First-principles data

2×2 adatom structure of clean Ge(111), reaction SiH3Cl(g) → SiH2Cl* + H* (dissociative adsorption; SiH2Cl goes to the Ge rest atom and H to the Ge adatom) at an adatom and the nearest rest atom (bare Ge and bare Ge), 1.66 nm² simulation cell / rev-vdW-DF2//r²SCAN+rVV10 (remark: not checked against measurements) / adsorption energy of the reactant before it reacts (negative values mean binding) -0.31 eV / reaction energy relative to the separated reactants 0.00 eV / energy of the product at the best site found, relative to the separated reactants -0.54 eV
α-SiO2 (quartz) (10-10) with 7.6 vicinal Si–OH per nm², etch step (*O)3Si(OH) + H2O(g) → (*O)2Si(OH)2 + *OH (H2O breaking the Si-O back bond, with a neighbouring group of the surface as the proton's relay), lateral cell size: 1.31 nm² / r²SCAN+rVV10 (remark: not checked against measurements) / ΔE_ads prior to reaction (< 0 when bound) -0.66 eV / reaction energy from separated reactants to product 1.30 eV / product energy relative to the separated reactants at the best site found -0.13 eV
(111)-oriented gold with a clean surface, etch step CH3Cl(g) → CH3 (on 1 Au) + Cl (on 3 Au) (CH3Cl breaking its C-Cl bond), in-plane supercell area: 1.16 nm2 / RPBE//r²SCAN+rVV10 (remark: not checked against measurements) / ΔE_ads before reaction (negative if bound) 0.22 eV / reaction energy from the separated reactants to the product 0.75 eV
clean adatom-reconstructed Si(111)-2×2, reaction Si3H8(g) → Si2H5* + SiH3* (dissociative adsorption; Si2H5 goes to the Si adatom and SiH3 to the Si rest atom) at an adatom and the nearest rest atom (bare Si and bare Si), computational cell spanning 1.54 nm^2 / r²SCAN+rVV10 (remark: not checked against measurements) / ΔE_ads of the pre-reaction complex (negative when bound) -0.50 eV / reaction energy relative to the separated reactants -2.21 eV
bare NiO(100) surface, etch step NF3(g) → F (on 1 Ni) + NF2 (on 1 Ni) (NF3 breaking its N-F bond), in-plane supercell area: 1.38 nm2 / RPBE//r²SCAN+rVV10 (remark: not checked against measurements; no Hubbard U) / ΔE_ads before reaction (negative if bound) 0.20 eV / reaction energy from the separated reactants to the product -0.97 eV
hydroxylated α-Al2O3 (0001) with a bridging OH density of 15.3 nm⁻², reaction O-SiHCl2* + H2O → O-SiHCl(OH)* + HCl (co-reactant's ligand exchange; following O-H* + SiHCl3 → O-SiHCl2* + HCl; the grafted Si is bonded to one O of the surface), computational cell spanning 1.37 nm^2 / r²SCAN+rVV10 (remark: not checked against measurements) / ΔE_ads of the pre-reaction complex (negative when bound) -0.70 eV / E(separated products) − E(separated reactants) -0.17 eV / reaction energy ΔE at the best site sampled, with reactants and products at infinite separation -0.30 eV / ΔE (separated reactants → adsorbed products, before desorption) -0.39 eV / ΔE_des (gaseous product) 0.23 eV
β-Si3N4(0001) surface with 6.0 NH2/nm² and 6.0 NH/nm², reaction N-SiH2(NHtBu)* + H → N-SiH2* + tBuNH2 (ligand's removal by a hydrogen atom; following N-H* + SiH2(NHtBu)2 → N-SiH2(NHtBu)* + tBuNH2; the grafted Si is bonded to one NH of the surface), computational cell spanning 1.50 nm^2 / HSE06-D3(BJ)//r²SCAN+rVV10 with a CCSD(T) cluster correction (remark: not checked against measurements; no other adsorption site was searched) / ΔE_ads of the pre-reaction complex (negative when bound) 0.03 eV
diamond(111), with one H on each top C atom, etch step (*C)3CH + I(g) → (*C)3C• + HI(g) (I• taking H), 0.88 nm² cell / rev-vdW-DF2//r²SCAN+rVV10 (remark: not checked against measurements; the gas has taken charge in one state, which semilocal DFT tends to put too low; without the halogen atom's spin-orbit coupling) / ΔE_ads before reaction (negative if bound) -0.81 eV
GaN(10-10) with NH2 and H coadsorbed on all surface Ga and N sites, respectively (one per site), reaction NH2* + MeOH → OMe* + NH3 (surface group's replacement), computational cell spanning 0.99 nm^2 / RPBE//r²SCAN+rVV10 (remark: not checked against measurements) / ΔE_ads of the pre-reaction complex (negative when bound) -0.11 eV / E(separated products) − E(separated reactants) -0.28 eV / ΔE (separated reactants → adsorbed products, before desorption) -0.11 eV / ΔE_des (gaseous product) -0.17 eV
clean GaP(110) surface, reaction Mg(C5H5)2(g) → MgC5H5* + C5H5* (dissociative adsorption; MgC5H5 goes to the Ga atom and C5H5 to the P atom) at two top atoms that face each other across a trough (bare Ga and bare P), 1.25 nm² simulation cell / HSE06-D3(BJ)//r²SCAN+rVV10 (remark: not checked against measurements) / adsorption energy of the reactant before it reacts (negative values mean binding) -1.34 eV / reaction energy relative to the separated reactants -0.70 eV
clean AlN(10-10) surface, reaction NH3(g) → NH2* + H* (dissociative adsorption; NH2 goes to the Al atom and H to the N atom) at two top atoms that face each other across a trough (bare Al and bare N), 1.23 nm² simulation cell / RPBE//r²SCAN+rVV10 (remark: not checked against measurements) / adsorption energy of the reactant before it reacts (negative values mean binding) -1.37 eV / reaction energy relative to the separated reactants -1.51 eV
clean monoclinic HfO2(-111), reaction Sn(NMe2)4 → Sn(NMe2)3* + NMe2* (dissociative adsorption), 1.31 nm² simulation cell / RPBE//r²SCAN+rVV10 (remark: not checked against measurements) / adsorption energy of the reactant before it reacts (negative values mean binding) 0.24 eV / reaction energy relative to the separated reactants 0.83 eV / energy of the product at the best site found, relative to the separated reactants -0.28 eV
α-AlF3(01-12) at its sixfold-coordinated site, ligand transfer F* + HI → I* + HF, which hands I to a top Al atom (originally bonded to 6 F), in-plane supercell area: 1.92 nm2 / RPBE//r²SCAN+rVV10 (remark: not checked against measurements) / ΔE_ads before reaction (negative if bound) -0.12 eV / E_rxn, isolated reactants to isolated products 0.65 eV / reaction energy before product desorption, relative to the separated reactants -0.19 eV / E_des(product) 0.84 eV
hydroxylated bixbyite In2O3(111) with 3.4 bridging OH/nm², reaction O-In(acac)2* + H2O → O-In(OH)(acac)* + Hacac (co-reactant's ligand exchange; following O-H* + In(acac)3 → O-In(acac)2* + Hacac; the grafted In is bonded to one O and one OH of the surface), 1.78 nm² simulation cell / r²SCAN+rVV10 (remark: not checked against measurements) / adsorption energy of the reactant before it reacts (negative values mean binding) -1.31 eV / energy of reaction between isolated reactants and isolated products 1.27 eV / overall reaction energy at the best site found, separated reactants to separated products 1.05 eV / reaction energy ΔE, separated reactants → adsorbed products (before desorption) -0.25 eV / energy required to desorb the gaseous product 1.52 eV
H-covered Ge(001)-2×1, reaction SnCl2(g) + H* → SnHCl2* (insertion in a surface bond) at a surface Sn atom next to Ge, 2.56 nm² cell / r²SCAN+rVV10 (remark: not checked against measurements) / adsorption energy of the reactant before it reacts (negative values mean binding) -0.84 eV / reaction energy relative to the separated reactants -0.87 eV
H-capped 4H-SiC(11-20), reaction SiH2Cl2(g) + H* → SiH2Cl* + HCl(g) (exchange with a surface group; the molecule's Si atom gives one of its own H atoms to the leaving group, and takes the surface's) at a surface Si atom, computational cell spanning 1.07 nm^2 / r²SCAN+rVV10 (remark: not checked against measurements) / ΔE_ads of the pre-reaction complex (negative when bound) -0.31 eV / E(separated products) − E(separated reactants) 0.94 eV / ΔE (separated reactants → adsorbed products, before desorption) 0.67 eV / ΔE_des (gaseous product) 0.27 eV